Simulation summary

r2SCAN+rVV10//rev-vdW-DF2 gives H2 adsorbed on Si-terminated PtSi(011) (b < a < c) precovered with 5.1 H nm⁻² (lateral cell area: 1.58 nm²) (remark: the same calculation in rev-vdW-DF2 missed its lab check on clean surfaces; an adsorbed state may be short-lived) a shift in adsorption energy vs. the clean surface (positive if weaker) of -0.01 eV.
rev-vdW-DF2 predicts that SiH2Cl adsorbed on Co/Si-terminated CoSi(100) precovered with 1.9 (EtCp) per nm² (1.56 nm² cell) (remark: this method missed its lab check on clean surfaces; the clean surface's cell may differ in width) has a shift in adsorption energy vs. the clean surface (positive if weaker) of 0.12 eV.
RPBE//rev-vdW-DF2 predicts that COOH adsorbed on Rh(111) precovered with 1.3 hfac per nm² (1.57 nm² cell, hfac: hexafluoroacetylacetonate) (remark: the same calculation in rev-vdW-DF2 missed its lab check on clean surfaces; the clean surface's cell may differ in width) has a shift in adsorption energy vs. the clean surface (positive if weaker) of -0.01 eV.
optB88-vdW//rev-vdW-DF2 predicts that HCO adsorbed on Ru(10-15) precovered with 1.8 (EtCp) per nm² (1.69 nm² cell) (remark: the same calculation in rev-vdW-DF2 missed its lab check on clean surfaces; the clean surface's cell may differ in width) has a shift in adsorption energy vs. the clean surface (positive if weaker) of 0.03 eV.
RPBE//rev-vdW-DF2 gives TaI5 adsorbed on the Al-terminated (110) face of Al3Ta after preadsorption of 3.6 CH3CH(CH2)CH3 species per nm² (lateral cell area: 1.4 nm²) (remark: the same calculation in rev-vdW-DF2 missed its lab check on clean surfaces; the layer rearranges into a higher form than its reference, and a lower one may exist; an adsorbed state may be short-lived; it binds differently on the clean surface) a shift in adsorption energy vs. the clean surface (positive if weaker) of 2.48 eV.
rev-vdW-DF2 gives adsorbed OH on Mo(321) with preadsorbed C6H6 at 1.2 per nm² (lateral cell area: 1.67 nm²) (remark: this method missed its lab check on clean surfaces; the clean surface's cell may differ in width) a shift in adsorption energy vs. the clean surface (positive if weaker) of 0.08 eV.
RPBE//rev-vdW-DF2 gives CH3OH adsorbed on Ir(211) precovered with 1.6 (EtCp) per nm² (1.82 nm² cell) (remark: the same calculation in rev-vdW-DF2 missed its lab check on clean surfaces; the clean surface's cell may differ in width) a shift in adsorption energy vs. the clean surface (positive if weaker) of 0.20 eV.
RPBE//rev-vdW-DF2 gives MoO2Br2 adsorbed on Si-terminated Mo3Si(110) precovered with 14.8 H per nm² (lateral cell area: 1.35 nm²) (remark: the same calculation in rev-vdW-DF2 missed its lab check on clean surfaces; the layer rearranges into a higher form than its reference, and a lower one may exist; it may split as it lands) a shift in adsorption energy vs. the clean surface (positive if weaker) of 0.36 eV.
rev-vdW-DF2 gives SiH3SiH2SiH2 adsorbed on the Si-terminated (10-12) face of TaSi2 after preadsorption of 7.9 CH3O species per nm² (lateral cell area: 1.53 nm²) (remark: this method missed its lab check on clean surfaces; the surface itself rearranges; the layer rearranges into a lower form than its reference; an adsorbed state may be short-lived; the layer has a lower arrangement that the search missed; the search may have missed a lower arrangement of the layer; may include a further rebuilding of the surface) a shift in adsorption energy vs. the clean surface (positive if weaker) of 1.51 eV.
RPBE//rev-vdW-DF2 predicts that SiH3SiH2 adsorbed on Si-terminated tetragonal MoSi2(112) precovered with 3.6 (Cp) per nm² (lateral cell area: 1.65 nm²) (remark: the same calculation in rev-vdW-DF2 missed its lab check on clean surfaces; the search may have missed a lower arrangement of the layer; the clean surface's cell may differ in width) has a shift in adsorption energy vs. the clean surface (positive if weaker) of 1.65 eV.
RPBE//rev-vdW-DF2 predicts that HI on Al/Ni-terminated NiAl(110) with 7.5 preadsorbed I atoms/nm² (lateral cell area: 0.94 nm²) (remark: the same calculation in rev-vdW-DF2 missed its lab check on clean surfaces; an adsorbed state may be short-lived; it binds differently on the clean surface) has a shift in adsorption energy vs. the clean surface (positive if weaker) of -0.01 eV.
rev-vdW-DF2 gives SiH3Cl adsorbed on Si-terminated MnP-type RhSi(011) (axes b < a < c) precovered with 4.4 CH2CHCH2 per nm² (1.58 nm² cell) (remark: this method missed its lab check on clean surfaces; an adsorbed state may be short-lived; it binds differently on the clean surface) a shift in adsorption energy vs. the clean surface (positive if weaker) of 0.28 eV.
optB88-vdW//rev-vdW-DF2 predicts that SiH3SiHSiH3 adsorbed on Si-terminated NbSi2(10-12) precovered with 5.2 I per nm² (lateral cell area: 1.53 nm²) (remark: the same calculation in rev-vdW-DF2 missed its lab check on clean surfaces; the surface itself rearranges; the layer rearranges into a higher form than its reference, and a lower one may exist; an adsorbed state may be short-lived) has a shift in adsorption energy vs. the clean surface (positive if weaker) of 0.61 eV.
rev-vdW-DF2 gives copper atom adsorbed on Al-terminated θ-CuAl2(001) precovered with H at 19.2 per nm² (lateral cell area: 1.46 nm²) (remark: this method missed its lab check on clean surfaces; the surface itself rearranges) a shift in adsorption energy vs. the clean surface (positive if weaker) of -0.60 eV.
RPBE//rev-vdW-DF2 predicts that Si2Cl6* on iPr-amd-precovered Si-terminated CoSi2(111) (1.3 iPr-amd per nm²) (1.49 nm² cell, iPr-amd: N,N'-diisopropylacetamidinate) (remark: the same calculation in rev-vdW-DF2 missed its lab check on clean surfaces; the clean surface's cell may differ in width) has a shift in adsorption energy vs. the clean surface (positive if weaker) of -0.03 eV.
RPBE//rev-vdW-DF2 predicts that AlH3(N(CH3)3) adsorbed on Al/Rh-terminated RhAl(110) precovered with 5.9 Cl per nm² (lateral cell area: 1.01 nm²) (remark: the same calculation in rev-vdW-DF2 missed its lab check on clean surfaces; the layer rearranges into a higher form than its reference, and a lower one may exist; it may split as it lands) has a shift in adsorption energy vs. the clean surface (positive if weaker) of 0.64 eV.